Calculated properties

Formula  Case  Theory  Remark  ⁴⁷Ti QCC [MHz]
anatase TiO2  Cu-on-Ti substitution (Cu_{Ti}), charge +1, spin 2, about Cs symmetry, nucleus: Ti with 6 O at 1.84 to 2.28 Å, 3.32 Å from the atom with the most spin  PBEsol on HSE06 geometries  not checked against measurements; a lower, rearranged state exists  35.1